With r²SCAN+rVV10, we obtain for an α-In2Se3-type monolayer of AlGaSe3 (Se-Al-Se-Ga-Se from the bottom) (the polar form is the one with its fourfold metal below, uniform polarization reversal at fixed lattice, starting with the fourfold metal below and sixfold above, s is the path length over all atoms) (remark: not checked against measurements) an electrostatic potential step at s = 4.47 Å (vacuum above minus below) of 1.75 V.